Computed values

| crystal | space group | case | theory | remark | result |
|---|---|---|---|---|---|
| Mo3Si | Pm-3n | free-standing 0.78 nm thick (110) film, 9 atomic layers, both faces Si-terminated | r2SCAN meta-GGA | this method missed its lab check on elements' work functions | work function 4.57 eV |
| isolated system of one neutral lithium atom and one neutral ruthenium atom | - | state: lowest found, energy reference: free atoms | scalar-relativistic LDA | not checked against measurements | interaction energy ΔE_int at 1.4 Å 1.852 eV; interaction energy ΔE_int at 1.5 Å 0.763 eV; interaction energy ΔE_int at 1.6 Å -0.088 eV; interaction energy ΔE_int at 1.8 Å -1.021 eV; interaction energy ΔE_int at 2 Å -1.769 eV |
| interstitial H in amorphous In-Ga-Zn oxide (In:Ga:Zn = 1:4:1) | - | mean over sites | DD-PBE0 | a learned potential made the glass; not checked against measurements; some of its traps are shallow in r2SCAN, and may ionise in a larger cell | (1+/1-) transition level below the conduction band 0.12 eV; (+1/-1) charge transition level below the conduction band minimum, after any downhill hop in each charge state 0.10 eV |
| self-trapped hole center in the peroxide configuration (q = +2) in amorphous In-Ga-Zn oxide (2:1:1 cation ratio) | - | within a few Å of an O site at EV, initially d(O–Ga) = 1.88 Å and d(O–Zn) = 1.88, 1.91 Å | HSE06 hybrid DFT | a learned potential made the glass; not checked against measurements, and a related check on crystals missed; one site in one model | (2+/0) transition level below the conduction band 1.58 eV; (2+/0) transition level above the valence band 0.76 eV |
| hydrogenated amorphous silicon carbonitride (SiCN:H) with 39% H (modelled as Si36N22C28H54) | - | one NH3 molecule, at one cell's lowest site, centred 2 Å from the nearest atom of the undisturbed glass, closest contact N to H 1.90 Å, at rest | r2SCAN+rVV10 | the glass is a bond-switching model | total Bader charge of the molecule 0.02 e; bond length (maximum over the molecule's bonds) 1.020 Å; Δr_max of the host atoms 0.27 Å; strain energy stored in the glass 0.05 eV |
| gas-phase dissociative electron attachment e⁻ + MoCl(OEt) → Mo(OEt)⁻ + Cl | - | - | r2SCAN-D4//ωB97X-D3(BJ) | not checked against measurements | Eth (thermochemical, 0 K) 3.84 eV |
| amorphous InGaZnO4 | - | Ga atom (neighbours O at 1.82, 1.87 and 1.91 Å; H at 1.57 Å; nearest metal In at 2.91 Å; 1.57 Å from the defect) at interstitial H (charge -1; as H on metal; nearest metals Ga at 1.6 Å, In at 2.1 Å, In at 2.7 Å, Zn at 3.3 Å and In at 3.4 Å) | LAK ΔSCF on r2SCAN geometries | not checked against measurements; a learned potential made the glass; usually not the lowest form at this charge; without the cell's charged background, about 0.2 eV higher per unit of positive charge | Ga 2p chemical shift in binding energy, referenced to the average of all Ga sites in the defect-free film -0.40 eV |
| alpha-gallium mononitride | - | Au atom occupying a Ga lattice site, M_tot = 2 μ_B at q = 0, M_tot = 1 μ_B at q = -1 | r2SCAN meta-GGA | such values missed their lab check | lattice relaxation energy in charge state 0, starting from the relaxed structure of charge state -1 0.40 eV; Huang–Rhys factor S for relaxation in charge state 0 from the geometry of charge state -1 15; effective harmonic phonon energy of the q = 0 potential energy curve in the 0/-1 configuration coordinate diagram 19 meV; lattice relaxation energy in charge state -1, starting from the relaxed structure of charge state 0 0.41 eV; Huang–Rhys factor S for relaxation in charge state -1 from the geometry of charge state 0 15; effective harmonic phonon energy of the q = -1 potential energy curve in the 0/-1 configuration coordinate diagram 20 meV |
| W-site-doped 2H-WSe2 (P63/mmc) with an atomic ratio Nb/(W + Nb) of 4.17% (6.7×10²⁰ cm⁻³) | - | bulk layered crystal, periodic array of neutral dopants, at the undoped r2SCAN+rVV10 lattice, site symmetry -6m2 | r2SCAN+rVV10 | not checked against measurements | average bond length around Nb 2.569 Å; Nb off-center displacement 0.00 Å; average first-nearest-neighbor (1NN) distance at the host site prior to substitution 2.533 Å |
| SiI3OCH(CH3)2_ads → SiI2OCH(CH3)2_ads + I_ads on silicon-terminated TiSi2(111) with the C54 structure | - | - | harmonic transition-state theory on RPBE//rev-vdW-DF2 | the reactant is unbound in this method, so this means little | log10(k1/s⁻¹), forward step, T = 200 °C 8.8; log10(k1/s⁻¹), forward step, T = 300 °C 9.5; log10(k1/s⁻¹), forward step, T = 400 °C 9.9 |
| Ga2O3 (amorphous) | - | Ga atom (bonded to 5 O; 3.91 Å from the defect) at an O vacancy (charge 0; the missing O was bonded to 2 Ga; nearest metals Ga at 1.3 Å, Ga at 1.6 Å, Ga at 3.0 Å, Ga at 3.5 Å and Ga at 3.7 Å) | HSE06 on r2SCAN geometries | such values missed their lab check; a learned potential made the glass; includes a lasting rearrangement of the glass | ⁷¹Ga QCC (C_Q) 15.0 MHz |
| bare r-TiO2(110) (rutile phase) | - | surface Ti atom (bonded to 6 O; 1.1 Å below the surface's top heavy atom; one of 6 alike) | HSE06 ΔSCF on r2SCAN+rVV10 geometries | its calibration, in a metal, may not carry over; less sure for a transition metal in a compound | Ti 2p3/2 binding energy (referenced to the vacuum level, calibrated to one measured line) 463.44 eV |
| gaseous BaI | - | name: barium monoiodide | binary-encounter-Bethe (BEB) theory on Hartree-Fock orbitals with an ωB97M-V threshold | not checked against measurements; too low, as an outer core shell is left out | total electron impact ionisation cross-section at 8 eV 3.23 Å²; total electron impact ionisation cross-section at 10 eV 4.78 Å²; total electron impact ionisation cross-section at 12 eV 6.91 Å²; total electron impact ionisation cross-section at 15 eV 9.25 Å²; total electron impact ionisation cross-section at 20 eV 11.4 Å²; total electron impact ionisation cross-section at 30 eV 12.9 Å² |
| gas-phase dissociation Ir(MeCp)(chd) → Ir(MeCp) + chd | - | chd: 1,3-cyclohexadiene | PBE0-D3(BJ)//ωB97X-D3(BJ) | not checked against measurements | bond dissociation energy (BDE) at 0 K 4.95 eV |
| elementary step cyclo[C(CH2CH3)CH2CH2CH2CH2]* → cyclo[C(CH2CH3)CH2CH2CH2CH]* + H* on the Ni/Si-terminated NiSi(111) surface | - | - | r2SCAN+rVV10//rev-vdW-DF2 | the same calculation in rev-vdW-DF2 missed its lab check | Ea from the adsorbed reactant 1.28 eV |
| gas-phase dissociative ionization e⁻ + CuCp(OH2) → CuCp + H2O⁺ + 2 e⁻ | - | - | PBE0-D3(BJ)//ωB97X-D3(BJ) | not checked against measurements | Eth (thermochemical, 0 K) 13.25 eV |
| amorphous multicomponent oxide with In, Ga and Zn cations in a mole ratio of 2:1:3 | - | Zn atom (neighbours O at 1.87, 1.98, 1.98 and 2.06 Å; nearest metal Zn at 2.60 Å; 4.36 Å from the defect) at interstitial H (charge 0; as H on metal; nearest metals Zn at 1.7 Å, Zn at 1.8 Å, Zn at 2.1 Å, Zn at 3.5 Å and Ga at 3.5 Å) | HSE06 on r2SCAN geometries | a learned potential made the glass; the structure isn't a minimum in HSE06; this form is never the stable one in HSE06 | l = 0 component of the spin population in the atom's PAW augmentation sphere -0.007 electrons; p-orbital spin population in the atom's PAW sphere -0.002 electrons; spin-up minus spin-down d occupation in the atom's PAW sphere 0.025 electrons |
| wurtzite GaN alloyed with Gd at 16.7% of the cation sites | - | (0001) thin film, -2% epitaxial strain, one Ga40Gd8N48 SQS supercell, lowest unconstrained path found for ferroelectric switching of 48 f.u. | r2SCAN+rVV10 | 4f levels left out | volume per cation site (TS) 24.54 Å^3; c/a ratio at the saddle point 1.691; calculated band gap (at the transition state) 2.0 eV |
| a-SiO2 (1.4 free OH nm⁻²) | - | etch step (*O)3SiF + HF(g) + HF(g) → (*O)2SiF2 + *OH + HF(g) (HF breaking the Si-O back bond, with a second HF as the proton's relay), fourfold-coordinated Si, initially 1.58 Å from F and 1.62/1.64/1.66 Å from its O neighbors, 1.66 Å bond dissociates, 1.45 nm² simulation cell | RPBE//r2SCAN+rVV10 | r2SCAN+rVV10 missed its lab check on barriers; a lower adsorbed state, with the proton already passed, may exist; one patch of a glass that a learned potential made; one site of one small amorphous model; the surface is metastable, as it has a lower form | activation barrier relative to the adsorbed reactants 1.13 eV |
| YRh3Si2 | #74 | r2SCAN-relaxed structure, c < a < b | r2SCAN+SOC + Boltzmann transport with a constant mean free path | the same calculation in r2SCAN missed its lab check; a component's sign depends on the scattering that is assumed; so anisotropic that a polycrystal's value can lie far from the mean | weak-field ordinary Hall coefficient at 295 K with the magnetic field along the a axis -3.32 ×10⁻¹⁰ m³/C; ordinary RH at 295 K (H ∥ b, low-field limit, negative if electron-like) 24.8 ×10⁻¹⁰ m³/C; weak-field ordinary Hall constant at 295 K for a c-axis field (positive if hole-like) 29.1 ×10⁻¹⁰ m³/C; 295 K ordinary Hall coeff. (low field, avg. over directions, − for electrons, + for holes) 16.9 ×10⁻¹⁰ m³/C |
| Nb on Mo's site beside O on S's site in free-standing monolayer 2H-MoS2 | - | - | r2SCAN+rVV10+SOC | such values missed their lab check | (1+/0) donor level above the valence band -0.26 eV; (1+/0) donor level below the conduction band 1.99 eV; (+1/0) transition level referenced to vacuum -6.38 eV; (0/1-) acceptor level above the valence band 0.60 eV; (0/1-) acceptor level below the conduction band 1.12 eV; (0/-1) transition level referenced to vacuum -5.52 eV |
| AbC AcB-stacked antiparallel bilayer SnS2 | - | site order: bottom to top, uppercase = anion | r2SCAN+rVV10 | not checked against measurements | out-of-plane potential difference (top minus bottom, in vacuum) 7.2 mV; site-averaged interlayer electrostatic potential difference φ_upper − φ_lower 7.1 mV; electron transfer from the bottom layer to the top layer -0.22 ×10¹² cm⁻² |
| Ga vacancy with added 2 H near the interface of amorphous SiO2 on amorphous InGaZnO4 (model 2) | - | 2.4 Å into the a-InGaZnO4 from interface 1 | HSE06 hybrid DFT | one site in one model; the defect moves or rebonds away from this site | total spin moment in charge state +2 1 Bohr magnetons; Hirshfeld spin moment of the O atom carrying the most spin, charge state +2 0.51 Bohr magnetons |
| BaZn5 | #63 | r2SCAN-relaxed structure, c < b < a | r2SCAN + Boltzmann transport with a constant mean free path | this method missed its lab check | Hall carrier concentration nH at 295 K (from the magnitude of the mean RH) 1.50 ×10²² cm⁻³; μH(295 K) per nm of mean free path 2.15 cm²/(V s) |
| Zn at the (11-22)[1-100] symmetric tilt grain boundary in hcp Ru | - | most stable site, one solute atom per 0.95 nm² | r2SCAN meta-GGA | - | solute-to-nearest-Ru distance for the Zn solute 2.63 Å; Bader charge of the zinc solute 0.32 e; Voronoi cell volume of the Zn solute 14.6 Å^3 |
| Pca21-phase Hf0.5Zr0.5O2 with aluminum on 6.25% of its cation sites, 1.56% of its O sites vacant to compensate and a further 1.56% vacant without compensation | - | fully relaxed, single Hf15Zr15Al2O62 SQS | r2SCAN meta-GGA | not checked against measurements | bulk modulus (Voigt–Reuss–Hill average) 195 GPa; Hill-averaged shear modulus 90 GPa |
| (111)-oriented SrTiO3/CaTiO3 perovskite superlattice | - | 1 and 1 cation planes in turn, stress-free, space group Pmn21 | r2SCAN+rVV10 | not checked against measurements | maximum displacement d_max of O from its ideal site 0.39 Å |
| Ta2N | P-31m | interstitial Co | PBEsol on r2SCAN geometries | not checked against measurements | Co defect formation energy (reference: elemental bulk Co) 3.47 eV |
| HfZrO4 (hafnium zirconate) | #7 | pair made of the H interstitial and a C atom occupying an O lattice site, polar orthorhombic phase, Hf and Zr in alternate (001) planes, charge +3, at a 3-fold site of O, C1 symmetry, local vibrational mode: the highest of 5, mainly a stretch of C-H | r2SCAN meta-GGA | the structure may be metastable in r2SCAN | proportion of the vibrational mode's kinetic energy localised on the hydrogen of the defect 0.93; proportion of the vibrational mode's kinetic energy localised on the carbon of the defect 0.07 |
| one H2S molecule on freestanding O-doped porous monolayer h-BN (one N and the three adjacent atoms removed, O substituting for the 6 rim atoms) | - | - | HSE06-D3(BJ) on r2SCAN+rVV10 geometries | r2SCAN+rVV10 missed its lab check on the few such cases measured | energy of the physisorbed state relative to the separated adsorbate and surface -0.310 eV |
| free-standing (111) slab of cubic (Fm-3m) HfO2 with 5 cation layers | - | 4 H2O adsorbed on each surface per 44 Å² cell | LDA on r2SCAN+rVV10 geometries | not checked against measurements; the film left that phase as it relaxed, and what it became depends on the search; some molecules are loosely bound and turn easily; sensitive to the arrangement of H | size of the vacuum-level shift from one face to the other 0.07 eV |
| hexagonal ZnO (P63mc) with Ga substituting for 6.25% of the Zn atoms (2.6×10²¹ cm⁻³) | - | periodically repeated neutral dopants, lattice constants fixed at the undoped r2SCAN values, no SOC | LAK on r2SCAN geometries | the same calculation in HSE06 missed its lab check | rigid-band optical mass m*_opt along c of the undoped crystal at matched electron density 0.567 m₀; optical effective mass normal to c of the undoped host at the same electron density in the rigid-band approximation 0.586 m₀ |